Simulation summary

crystal & case & method & remark & WF [eV] \\
\hline
NbSeTe & 2D slab, double layer, 180° relative rotation, Se facing a hollow of the other layer & DFT-LDA & doubtful & 5.33 \\
tantalum selenide TaSe$_2$ & 2D slab, parallel bilayer, Se-on-Ta stacking & HSE06+D3(BJ) & - & 4.75 \\
MnSeTe & 2D slab & r²SCAN+rVV10+SOC & doubtful & 4.79 \\
Ni$_3$GeTe$_2$ & 2D slab, 180°-twisted bilayer, Te-on-Ge stacking & r²SCAN+D3(BJ) & - & 4.36 \\
InGaSSe$_2$ & 2D slab, 180°-twisted bilayer, Se-on-In stacking & r²SCAN+D3(BJ) & doubtful: the k-mesh, or the interpolation on it, may be too coarse & 4.00 \\
tantalum sulfide TaS$_2$ & 2D slab, 2L, θ = 0°, S-over-hollow registry & rev-vdW-DF2 & - & 6.15 \\
GeSb$_2$Se$_4$ & 2D slab, untwisted bilayer, Se over a subsurface Se site of the other layer & rev-vdW-DF2 & doubtful: the k-mesh, or the interpolation on it, may be too coarse & 5.77 \\
InSb$_2$Te$_4$ & 2D slab & HSE06+D3(BJ) & - & 4.63 \\
Ta$_2$CSeTe & 2D slab & rev-vdW-DF2 & doubtful & 5.16 \\
Co2AsTe2 & sheet, two layers, turned 180°, Te over Co & HSE06+D3(BJ) & doubtful & 5.02 \\
Ni$_2$AsSe$_2$ & 2D slab & rev-vdW-DF2 & - & 5.37 \\
nickel gallium telluride Ni$_3$GaTe$_2$ & 2D slab, 180°-twisted bilayer, Te-on-Ga stacking & rVV10 & - & 4.44 \\
SnAsSe$_3$ & 2D slab, parallel bilayer, Se-on-Se stacking & HSE06+D3(BJ) & - & 5.20 \\
TaNbCSe$_2$ & 2D slab & HSE12s & doubtful & 5.23 \\
Ti$_2$PSe$_2$ & 2D slab, parallel bilayer, Se-on-Ti stacking & r²SCAN+D3(BJ) & - & 5.44 \\
Mn$_2$SSe$_2$ & 2D slab, parallel bilayer, Se-on-S stacking & DFT-LDA & - & 5.29 \\
nickel tin telluride Ni$_2$SnTe$_2$ & 2D slab, 180°-twisted bilayer, Te-on-Ni stacking & DFT-LDA & - & 5.07 \\
InSb$_2$Se & 2D slab, parallel bilayer, Sb-on-In stacking & rVV10 & doubtful & 5.41 \\
zinc tin oxide ZnSnO$_3$ & 2D slab, bilayer, 180° twist, O above subsurface O & r²SCAN+rVV10 & doubtful & 5.52 \\
Ge$_2$SeTe & 2D slab, bilayer, one layer rotated by 180°, Se over deeper-lying Ge & DFT-LDA & doubtful & 3.87 \\
tin mercury selenide SnHgSe$_2$ & 2D slab, 2L, θ = 0°, Se-over-hollow registry & r²SCAN+D3(BJ) & doubtful & 4.23 \\